Calculated properties

When the reaction NH3 → NH2* + H* (dissociative adsorption) on bare anatase TiO2(101) (1.16 nm² cell) is calculated with r2SCAN+rVV10, the product bond length r(H–O) for the newly formed bond is 0.98 Å and the product bond length r(N–Ti) for the newly formed bond is 1.93 Å.